Simulation summary

otherwise adsorbate-free GaN(10-10) surface, reaction H2(g) + CH3* → H* + CH4(g) (exchange with a surface group; the molecule's H atom bonds to the surface group's C atom, and the rest of the molecule stays on the surface) at a surface Ga atom, N-H at a neighbouring site, 1.32 nm² periodic surface cell by ωB97M-V//r2SCAN+rVV10 (remark: not checked against measurements) -> forward reaction barrier from the adsorbed state 1.38 eV, ΔE_TS with reactants at infinite separation as reference 1.19 eV, ΔE‡_rev (adsorbed products) 1.14 eV, effective energy barrier including the desorption step (largest climb from any state to any later state) 1.38 eV
clean p(2×2)-reconstructed Ge(100) surface with asymmetric dimers, reaction PH3 → PH2* + H*, 1.28 nm² surface unit cell by rev-vdW-DF2//r2SCAN+rVV10 (remark: r2SCAN+rVV10 missed its lab check on barriers; a lower path may exist) -> transition-state energy relative to the adsorbed state 0.64 eV, ΔE‡ relative to the separated reactants -0.18 eV
α-cristobalite SiO₂(101) with a single-silanol surface concentration of 4.9 × 10¹⁴ cm⁻², reaction O-AlMe2* + OH → O-AlMe(CH2)* + H2O (hydrogen abstraction by a radical; following O-H* + AlMe3 → O-AlMe2* + CH4; the grafted Al is bonded to one O and one OH of the surface), 1.63 nm² surface cell by r2SCAN+rVV10 (remark: not checked against measurements; no saddle was found) -> activation barrier (from the start of the path) 0.00 eV, overall E_a (max. rise from any state to a later state, incl. desorption) 0.21 eV
otherwise H-covered Si(001)-2×1 with rebonded SB steps, reaction SiHCl3(g) → SiCl3* + H* (dissociative adsorption) at two neighbouring rebonded atoms at a step's foot (bare Si and bare Si), 4.73 nm² cell by HSE06-D3(BJ)//r2SCAN+rVV10 (remark: r2SCAN+rVV10 missed its lab check on barriers) -> forward reaction barrier from the adsorbed state 0.03 eV, ΔE_TS with reactants at infinite separation as reference -0.51 eV, reverse barrier 2.43 eV, overall kinetic barrier (largest cumulative energy climb between any state and a later one) 0.03 eV
amorphous WO₃ with 4.1 × 10¹⁴ OH/cm² (model of W native oxide), reaction AcOH → OAc* + H* (by O-H scission; AcOH = acetic acid), 1.46 nm² surface unit cell by r2SCAN+rVV10 (remark: this method missed its lab check on barriers; a higher saddle may lie on the way; an unconfirmed saddle; one patch of a glass that a learned potential made) -> transition-state energy relative to the adsorbed state 0.82 eV, ΔE‡ relative to the separated reactants -0.32 eV
NH₂/NH-terminated β-Si₃N₄(0001) (6.0 NH₂ nm⁻², 6.0 NH nm⁻²), reaction Hf-N-H* + SiH2I2 → Hf-N-SiH2I* + HI (next cycle's ligand exchange; following N-H* + HfCl4 → N-HfCl3* + HCl and then N-HfCl3* + NH3 → N-HfCl2(NH2)* + HCl and then N-HfCl2(NH2)* + NH3 → N-HfCl(NH2)2* + HCl and then N-HfCl(NH2)2* + NH3 → N-Hf(NH2)3* + HCl; the grafted Hf is bonded to one N and two NH2 of the surface), surface cell area 1.50 nm² by HSE06-D3(BJ)//r2SCAN+rVV10 (remark: r2SCAN+rVV10 missed its lab check on barriers; a higher saddle may lie on the way) -> forward reaction barrier from the adsorbed state 1.71 eV, ΔE_TS with reactants at infinite separation as reference -0.50 eV, ΔE‡_rev (adsorbed products) 2.07 eV, effective energy barrier including the desorption step (largest climb from any state to any later state) 2.11 eV
hydrogenated amorphous silicon, with 10% H (modelled as H12Si108), reaction Si-H + HF → Si-F + H2 of one molecule with one Si-H bond, at the bond with the lowest transition state found by r2SCAN on r2SCAN+rVV10 geometries (remark: barely checked against measurements; a learned potential made the glass; probably about 0.2 eV too low, to judge by coupled cluster on molecules) -> energy barrier relative to the most stable pre-reaction complex at the bond 1.32 eV
Si₀.₅Ge₀.₅(001)-(2×1) at the Si in-plane lattice parameter (ε = −2.0%), otherwise clean, reaction H* + H* → H2(g) (recombinative desorption) at the two atoms of one dimer (Si-H and Ge-H), surface cell area 2.36 nm² by RPBE//r2SCAN+rVV10 (remark: r2SCAN+rVV10 missed its lab check on barriers; a higher saddle may lie on the way; one random arrangement of the alloy; other bonds change too; the reference surface relaxed to a lower form; the surface rearranged as it relaxed) -> energy barrier 1.86 eV, ΔE‡_rev (adsorbed products) 0.67 eV